Computed values

1. Au3In2Bi (Cmcm): DFT-r2SCAN ΔHf -0.19 eV per atom
2. Ni2Zr3B2N3 (I4/mmm): DFT-r2SCAN ΔHf -1.28 eV per atom